First-principles data

DFT-PBE run on Ti2CSi [Pmmn] finished: formation energy = -0.59 eV/atom
DFT (r2SCAN) run on Al4P2AsSb [Pmm2], -1% biaxial strain in the (010) plane finished: volume = 22.8 Å³/atom
DFT-PBEsol run on MoSeTe, sheet (remark: without LO-TO splitting) finished: highest zone-center phonon frequency = 327 cm-1
DFT-PBEsol run on MgZn4O5 [P3m1], +3% uniaxial strain along [1-100], other dimensions held finished: mean distance to the nearest neighbour = 1.994 Å, shortest distance from Zn to its first shell of neighbours = 1.994 Å, longest distance from Zn to its first shell of neighbours = 2.004 Å